DFT results

At the transition-state theory on rev-vdW-DF2//r2SCAN+rVV10 (no better than guessing on published processes) level, the initial uptake of tetrakis(dimethylamido)hafnium with no inhibitor on Mo(110), with half a layer of O in threefold hollows (2×1) versus amorphous HfO2 with 6.7 OH per nm² (precursor supplied at 10 Pa) (remark: this method missed its lab check on sticking probabilities; first steps on ideal surfaces, not a film's selectivity; one patch of a glass that a learned potential made; this approach missed its lab check on selectivity; uptake on O-covered Mo may be too high) shows a log10 of the uptake rate on O-covered Mo over that on HfO2 (150 °C) of 0.0, a log10 of the uptake rate on O-covered Mo over that on HfO2 (250 °C) of 0.0 and a log10 of the uptake rate on O-covered Mo over that on HfO2 (350 °C) of 0.2.